Task: estimate the ωB97M-V/SMD//B3LYP-D4 result for the aqueous cleavage of the Si-O bond of Si(OSi(OH)3)2F-OSi(OH)3 (a cluster model of SiO2) by H3PO4 (3 further explicit waters, etchant at 1 mol/L, associative path) (remark: this method missed its lab check).
Answer: G(reactant complex) − G(separated reactants) at 25 °C 0.1 kJ mol⁻¹, first transition-state free energy referenced to the reactants at infinite separation (silicon–oxygen bond formation, 25 °C) 46.0 kJ mol⁻¹, relative Gibbs energy of the intermediate adduct (25 °C, separated reactants taken as zero) 43.4 kJ mol⁻¹, free-energy change from the separated reactants to the second transition state (Si–O bond scission accompanied by hydrogen transfer) at 25 °C 72.8 kJ mol⁻¹ and ΔG of the product complex vs. separated reactants (25 °C) 26.1 kJ mol⁻¹

Task: estimate the transition-state theory on rev-vdW-DF2//r²SCAN+rVV10 result for the reaction O-[C3H9Si]* + Hf(OtBu)4 → O-Hf(OtBu)3* + [C3H9Si]OtBu (Hf(OtBu)4 = tetrakis(tert-butoxo)hafnium) at a full inhibitor layer of (dimethylamino)trimethylsilane (bound by SiMe3(NMe2) + H* → SiC3H9* + C2H7N; 2.8 per nm²) on amorphous SiO2 with 4.1 OH per nm² (1.45 nm² cell, gas at 10 Pa) (remark: not checked against measurements; one patch of a glass that a learned potential made; the slab has a lower form; with estimated vibrations).
Answer: log10 of net reaction events per site per second at 150 °C, disregarding competing reactions -36.7, log10 of net reaction events per site per second at 250 °C, disregarding competing reactions -31.3 and log10 of net reaction events per site per second at 350 °C, disregarding competing reactions -27.6

Task: estimate the optB88-vdW//rev-vdW-DF2 result for the dissociation of adsorbed O2 into 2 adsorbed O atoms on Ir(111) at an EtCp coverage of 1.2 nm⁻² (surface cell area 1.61 nm²) (remark: the same calculation in rev-vdW-DF2 missed its lab check on clean surfaces' barriers).
Answer: reaction barrier measured from the adsorbed reactant 0.25 eV and reverse barrier height, E_b,rev, from products at infinite separation on the surface 2.42 eV

Q: What does r2SCAN give for an O atom (bonded to 2 In and 2 Zn at 2.07 to 2.18 Å) in amorphous In-Zn mixed oxide with a molar In-to-Zn ratio of 1:1 (quenched sample no. 4, free of defects) (remark: such values missed their lab check; a learned potential made the glass)?
A: The ¹⁷O quadrupole coupling C_Q (eQV_zz/h) is -3.44 MHz and the electric field gradient asymmetry parameter is 0.86.

Q: What does r²SCAN+rVV10//rev-vdW-DF2 give for the SiF* adlayer on TiSi(210) (Si termination, b < c < a) (surface cell area 0.97 nm²) (remark: not checked against measurements; at best metastable in rev-vdW-DF2)?
A: The adlayer energy of formation normalized per adsorbate, 14.4 adsorbates per nm², reference gases HF, SiH4 and H2 is -1.15 eV.

Task: estimate the rev-vdW-DF2 result for AlMe3 adsorbed on Mo(110), with half a layer of O in threefold hollows (2×1) (molecular adsorption, coverage 0.89 nm⁻²) (remark: at best metastable, as a reacted form is lower in r2SCAN+rVV10).
Answer: closest bonding distance of adsorbate Al to surface O 1.87 angstrom

Q: What does HISS give for a vacancy–Sn defect pair (V_Ga–Sn_Ga) in alpha-gallium(III) nitride (net magnetization 3 μB (q = +1), 2 μB (q = 0)) (remark: the spin is unsure; from an extrapolated curve; such barriers missed their lab check, and real ones can be far lower)?
A: The classical electron trapping barrier from configuration-coordinate potential energy curves, defect charge +1 before capture is 1.29 eV and the E_b,p (classical, CC diagram, q = 0 before capture) is 0.14 eV.

Task: estimate the r²SCAN-D4//ωB97X-D3(BJ) result for gas-phase SO(OH)2 fragmenting into S(OH)2 and atomic oxygen (parent molecule: sulfurous acid) (remark: not checked against measurements).
Answer: bond dissociation energy at 0 K 5.10 eV

Task: estimate the r²SCAN-D4//ωB97X-D3(BJ) result for gaseous InH2(OEt) (name: ethoxodihydridoindium) (remark: not checked against measurements).
Answer: IP_vert 9.28 eV, first adiabatic ionization energy 8.43 eV, EA_vert 0.27 eV, adiabatic electron affinity (EA_a) 0.83 eV and vertical photodetachment energy of the anion 1.60 eV

Task: estimate the RPBE//PBE0-D3(BJ) result for the gas-phase reaction cyclo[CH(CH2CH3)CH2CH2CH2CH2CH2] → cyclo[CH(CH2)CH2CH2CH2CH2CH2] + CH3 (remark: not checked against measurements).
Answer: enthalpy of reaction at 298 K 328.0 kJ mol⁻¹

Task: estimate the RPBE//rev-vdW-DF2 result for the reaction CHC(O)CHCO* → OCCHCO* + CH* on Co(0001).
Answer: reaction barrier measured from the adsorbed reactant 0.26 eV

Task: estimate the ωB97M-V/C-PCM//B3LYP-D4 result for HF2⁻ attack on GeH(SiH3)F–H (molecular model of SiGe) in water with rupture of the Ge–H bond (with 3 extra explicit water molecules and 1 M etchant, via an associative route) (remark: this method missed its lab check).
Answer: G(reactant complex) − G(separated reactants) at 25 °C 15.2 kJ mol⁻¹, relative Gibbs energy of the intermediate adduct (25 °C, separated reactants taken as zero) 14.7 kJ mol⁻¹, Gibbs free energy of TS2 (Ge–H bond cleavage with H transfer) relative to the separated reactants at 25 °C 119.7 kJ mol⁻¹ and ΔG of the product complex vs. separated reactants (25 °C) -8.8 kJ mol⁻¹

Q: What does PBEsol ΔSCF on r²SCAN+rVV10 geometries give for a surface Al atom (bonded to 6 Ru and 2 Al, and to F of the adsorbate; 0.1 Å above the adsorbate-free surface's top heavy atom; one of 2 alike) beside intact adsorbed MoF6 on bare RuAl(110) (coverage 1.00 per nm²) (remark: its lab check passed, but had no case like this; partly dissociated, with a bond stretched by over 18%; at best metastable, as a reacted form is lower)?
A: The XPS chemical shift of Al 2p3/2 from the substrate component is 0.74 eV.

Q: What does one-shot HSE06 on r²SCAN+rVV10 orbitals and geometries give for a free-standing (001) film of 6 cation layers cut from anatase (I41/amd) TiO2 (2×2 cell, with 1 NH3 taken up on each face per 57 Å² cell) (remark: not checked against measurements; sensitive to the arrangement of H; the k-mesh can miss a band edge)?
A: The E_vac − E_VBM averaged over both surfaces is 8.24 eV.

Q: What does PBEsol + Landauer transport give for Si substituting for Mo at the asymmetric 60° grain boundary (-9 3 4)/(-5 -1 20) in C11b MoSi2 (lowest arrangement found, 1.66 antisite atoms per nm²) (remark: the same calculation in r2SCAN missed its lab check on pure metals' clean boundaries; includes any change in the boundary's own structure; sensitive to the cell, as the crystal has few channels)?
A: The increase in resistance-area product over the clean boundary is 29.4 fΩ m².

Task: estimate the PBEsol + Boltzmann transport with a constant mean free path result for Pt5TlSi (space group P4/mmm, #123) (r²SCAN geometry) (remark: not checked against measurements).
Answer: orbital magnetoresistance with the field perpendicular to the current (three-axis average, field × mean free path = 100 T nm) 1.7 %, orbital magnetoresistance with the field perpendicular to the current (three-axis average, field × mean free path = 1000 T nm) 43 %, longitudinal orbital MR ratio [ρ(B) − ρ(0)]/ρ(0) at Bℓ = 100 T nm, three-axis mean 0.47 % and longitudinal orbital MR ratio [ρ(B) − ρ(0)]/ρ(0) at Bℓ = 1000 T nm, three-axis mean 12 %

Q: What does scalar-relativistic r²SCAN give for an isolated pair of neutral Lu and Os atoms (lowest electronic state found, classical scattering by the repulsive part of the potential, Lu striking Os at rest, by laboratory energy) (remark: not checked against measurements)?
A: The nuclear stopping power per unit atomic number density at 192 eV is 471 eV Å², the nuclear stopping power per unit atomic number density at 576 eV is 978 eV Å², the nuclear stopping power per unit atomic number density at 1920 eV is 2010 eV Å² and the nuclear stopping power per unit atomic number density at 5759 eV is 3610 eV Å².

Task: estimate the HSE06 on r²SCAN geometries result for an O atom (bonded to 3 In and 1 Ga; 2.88 Å from the defect) at an O vacancy (charge +2; the missing O was bonded to 2 In and 2 Ga; nearest metals In at 2.2 Å, Ga at 2.2 Å, Ga at 2.3 Å, In at 2.4 Å and In at 3.0 Å) in a-InGaZnO (In:Ga:Zn = 3:2:1) (remark: such values missed their lab check; a learned potential made the glass; includes a lasting rearrangement of the glass).
Answer: ¹⁷O quadrupole coupling C_Q (eQV_zz/h) 2.26 MHz

Q: What does r2SCAN give for an O atom (bonded to 1 In, 1 Ga and 1 Zn; 3.84 Å from the defect) at interstitial H (charge +1; as a hydroxyl; nearest metals Ga at 2.4 Å, In at 2.5 Å, Zn at 2.8 Å, Ga at 2.9 Å and In at 3.4 Å) in a-InGaZnO (In:Ga:Zn = 2:2:1) (remark: not checked against measurements; a learned potential made the glass; without the cell's charged background, about 0.2 eV higher per unit of positive charge; with the core hole its sign may differ)?
A: The initial-state O 1s core-level binding energy shift relative to the O average in the defect-free film is -0.85 eV and the ΔE_B(O 1s, initial state) with respect to the same site in the defect-free cell is -0.06 eV.

Task: estimate the r2SCAN result for LaPd2As2 (space group I4/mmm, #139).
Answer: a 4.333 angstrom and unit-cell parameter c 10.426 angstrom

Q: What does r²SCAN molecular dynamics give for one impact of a neutral 25 eV He atom on bare Si(100), with buckled dimers (p(2×2)) (incident along the normal, on a line that passes 1.79 Å from Si at the top and 0.84 Å from Si 1.4 Å below the top, slab at 0 K, depths below the host's highest atom, negative above it) (remark: one trajectory, not a mean)?
A: The projectile depth at 0.4 fs is -2.42 angstrom, the projectile depth at 2.3 fs is -1.77 angstrom, the projectile depth at 4.1 fs is -1.12 angstrom, the projectile depth at 6.1 fs is -0.47 angstrom, the projectile depth at 8.1 fs is 0.17 angstrom and the projectile depth at 10.1 fs is 0.80 angstrom.

Task: estimate the LAK on r²SCAN geometries result for an O atom (bonded to 4 In at 2.06 to 2.27 Å) in amorphous form of In2O3 (quenched sample no. 3, free of defects) (remark: such values missed their lab check; a learned potential made the glass).
Answer: ¹⁷O quadrupole coupling C_Q (eQV_zz/h) 2.14 MHz

Q: What does LAK ΔSCF on r²SCAN geometries give for an O atom (bonded to 3 Hf at 1.99 to 2.11 Å; 3.3 Å into the monoclinic HfO2(001) from the electrode's outer plane) in a stack of (001)-oriented monoclinic HfO2 between two (111)-oriented TiN electrodes (remark: atoms' shifts narrowly missed their lab check; one small model of the interface; the shift's zero is unsure by a few tenths of an eV)?
A: The O 1s binding energy shift relative to the average in monoclinic HfO2(001) at 3 to 5.5 Å from the metal is -0.16 eV.

Q: What does optB88-vdW//r²SCAN+rVV10 give for the reaction [C5H4N]* + Ru(tmm)(CO)3 → [C5H4N]Ru(tmm)(CO)2* + CO (Ru(tmm)(CO)3 = tricarbonyl(trimethylenemethane)ruthenium) at a full inhibitor layer of pyridine (bound by pyridine → C5H4N* + H*; 3.8 per nm²), less one molecule per cell, on bare TiSi2 (C54) (001) (1.57 nm² supercell) (remark: not checked against measurements; a structure isn't fully relaxed; from a constrained structure, not a true saddle; the slab has a lower form; the true top may be higher)?
A: The apparent activation energy relative to the separated reactants is 1.67 eV and the E_TS − E_IS, with the adsorbed state as initial state (IS) is 2.50 eV.